Calculated properties

In<sub>2</sub>TeS<sub>4</sub> in C2/m, no. 12 / HSE06+D3 (remark: doubtful: the cell and its end members may not have kept one structure) / mixing energy relative to In<sub>2</sub>Te<sub>5</sub> and In<sub>2</sub>S<sub>5</sub> in the C2/m structure -156.5 meV/atom